Relaxed structures from a DFT study of one Kr atom in amorphous LaAlO3

They can include metastable forms, forms that only their symmetry keeps from distorting, and reference structures, such as a clean host or a free molecule. Many lattices were held, and may come from another functional. Learned potentials proposed many of the starting structures, and made any amorphous part.

A cell of the film with one added Kr (21 Al, 1 Kr, 21 La and 63 O atoms), relaxed in r2SCAN+rVV10:
106
Lattice="12.098 -0.072 0.1081 -0.0784 11.0213 -0.0475 0.1038 -0.0461 11.2442" pbc="T T T"
O 12.039 4.259 0.188
O 8.702 4.825 0.288
La 1.208 6.328 0.253
La 0.597 10.793 0.545
O 3.404 4.615 0.558
O 6.573 8.852 0.619
La 3.231 2.158 0.724
La 9.655 7.279 0.853
Al 4.619 5.799 1.108
O 8.592 -0.002 1.169
O 6.308 2.154 1.27
La 4.305 9.43 1.526
Al 7.514 9.68 1.823
O 3.573 6.989 1.884
O 11.734 7.01 1.908
O 1.422 1.723 2.014
La 11.571 2.999 1.956
O 11.066 0.652 2.075
La 7.631 3.926 2.18
O 5.665 5.244 2.403
Al 9.449 0.724 2.606
O 4.163 1.023 2.622
Al 5.88 1.237 2.678
O 6.262 10.562 2.652
O 8.28 8.447 2.811
O 2.337 9.789 2.772
O 9.266 2.445 2.943
O 9.811 5.547 3.086
O 0.512 4.818 3.173
Kr 11.676 9.382 3.199
Al 11.508 6.098 3.355
La 2.749 5.319 3.623
La 6.418 6.914 3.959
Al 2.858 8.674 4.014
O 4.611 8.669 3.963
O 8.872 0.028 4.1
La 2.287 0.847 4.098
O 6.469 1.851 4.212
O 1.792 7.335 4.327
O 7.629 4.482 4.509
O 2.804 3.225 4.631
Al 9.12 5.362 4.699
O 11.44 6.956 4.995
O 4.61 5.593 5.124
La 9.413 9.095 5.12
La 5.636 10.513 5.142
O 8.653 6.918 5.332
La 8.677 2.185 5.361
Al 0.695 8.255 5.497
O 2.258 9.452 5.527
O 0.434 1.225 5.633
La 4.988 3.195 5.65
O 10.259 4.463 5.708
O 4.11 0.984 5.825
O 11.596 9.459 6.018
O 6.249 7.57 6.131
Al 11.31 5.747 6.329
O 0.933 5.366 6.427
La 1.306 3.128 6.604
Al 5.034 6.437 6.611
Al 11.586 0.08 6.739
O 9.829 0.48 6.737
O 4.541 9.58 6.977
O 7.232 10.31 7.026
O 7.098 2.632 7.093
Al 2.946 8.805 7.09
O 1.19 7.867 7.182
O 3.512 7.013 7.27
O 3.417 3.226 7.559
O 5.806 5.161 7.59
Al 1.884 6.311 7.587
O 10.75 6.413 7.813
La 8.17 7.125 7.768
O 9.493 9.025 7.829
Al 8.772 10.62 7.886
Al 7.073 4.018 8.101
Al 5.894 9.667 8.065
O 12.023 0.014 8.434
La 3.48 0.838 8.447
O 11.863 2.875 8.464
O 2.544 9.627 8.582
O 8.445 4.941 8.656
O 6.339 8.209 8.819
La 11.609 8.496 8.975
O 5.525 -0.066 9.184
O 1.954 5.626 9.159
La 4.116 4.523 9.398
Al 12.116 1.466 9.466
O 8.682 0.199 9.568
La 10.77 4.63 9.59
O 6.639 3.782 9.809
O 4.456 2.284 9.968
O 1.603 1.42 10.121
Al 2.954 9.145 10.192
La 6.708 1.472 10.278
O 8.002 7.017 10.29
Al 7.563 5.283 10.378
O 11.268 6.707 10.465
Al 6.204 7.761 10.509
O 4.355 8.186 10.61
O 10.96 1.275 10.78
O 1.389 8.575 10.766
Al 9.795 -0.045 10.94
O 5.843 5.991 10.965
O 10.596 9.471 11.012
O 3.169 10.629 11.193

A cell of the film with one added Kr (21 Al, 1 Kr, 21 La and 63 O atoms), relaxed in r2SCAN+rVV10:
106
Lattice="12.098 -0.072 0.1081 -0.0784 11.0213 -0.0475 0.1038 -0.0461 11.2442" pbc="T T T"
O 2.778 10.543 0.01
O -0.015 4.091 0.099
La 1.308 6.078 0.221
O 3.333 4.609 0.403
O 8.635 4.768 0.354
La 3.008 2.022 0.609
O 6.61 8.726 0.654
La 9.658 7.227 0.948
Al 4.539 5.778 1.028
La 0.577 9.888 0.962
O 5.303 2.498 1.179
O 8.954 10.562 1.389
O 7.486 1.55 1.461
La 4.314 9.416 1.518
O 3.415 6.97 1.697
Al 7.552 9.515 1.861
La 7.347 3.807 2.126
O 11.76 7.911 2.141
O 1.299 1.898 2.22
La 11.618 3.282 2.187
Al 5.789 1.293 2.413
O 5.468 5.3 2.441
O 6.319 10.561 2.53
O 4.129 0.685 2.615
Al 8.624 0.876 2.615
O 0.778 5.338 2.611
O 2.136 9.759 2.755
O 9.471 2.374 3.032
O 10.275 5.808 3.011
O 8.202 8.326 2.958
Al 11.933 6.645 3.357
Kr 11.431 0.114 3.575
La 2.917 5.347 3.63
O 6.448 2.017 3.93
O 4.55 8.632 3.866
La 6.511 6.86 3.981
Al 2.798 8.701 3.965
O 8.521 0.092 4.223
La 2.41 1.001 4.187
O 7.84 4.667 4.235
O 1.626 7.402 4.171
O 3.011 3.243 4.442
Al 9.375 5.488 4.495
La 5.813 10.534 5.004
O 11.488 7.053 5.115
La 9.504 9.112 5.101
O 4.687 5.63 5.181
O 8.801 6.929 5.338
La 8.863 2.259 5.407
O 10.398 4.458 5.54
Al 0.745 8.317 5.546
O 2.34 9.378 5.545
La 5.081 3.222 5.564
O 4.325 0.986 5.746
O 11.708 9.569 5.919
O 0.791 1.239 6.126
O 6.344 7.585 6.126
O 1.065 5.27 6.3
Al 11.435 5.69 6.301
Al 5.129 6.467 6.658
O 9.965 0.48 6.752
Al 11.718 0.054 6.922
O 4.665 9.606 6.928
O 7.206 2.72 6.954
Al 3.084 8.792 7.079
O 7.359 10.344 7.07
O 1.227 7.806 7.186
La 1.284 3.132 7.341
O 3.581 7.013 7.296
O 3.593 3.204 7.469
Al 1.957 6.248 7.5
O 5.92 5.2 7.614
La 8.221 7.079 7.734
O 9.582 8.962 7.74
O 10.885 6.186 7.868
Al 8.916 10.6 7.944
Al 6.011 9.67 8.047
Al 7.132 3.998 8.089
La 3.669 0.798 8.233
O 2.624 9.635 8.53
O 11.811 10.775 8.6
O 11.46 2.572 8.73
O 8.482 4.915 8.68
O 6.4 8.17 8.779
O 1.94 5.348 8.979
La 11.622 8.28 9.013
O 5.546 10.886 9.197
La 4.217 4.395 9.375
O 1.75 1.714 9.497
O 8.864 0.121 9.686
Al 12.137 1.211 9.668
La 10.655 4.506 9.713
O 6.679 3.727 9.785
O 4.467 2.187 9.9
Al 2.965 9.102 10.13
O 8.039 6.977 10.29
Al 7.561 5.262 10.388
La 6.637 1.475 10.456
Al 6.237 7.734 10.477
O 4.425 8.247 10.565
O 1.461 8.292 10.61
O 11.308 6.5 10.665
O 5.845 5.955 10.946
O 10.615 9.14 10.986
Al 9.861 10.719 10.993
O 11.349 0.774 11.219
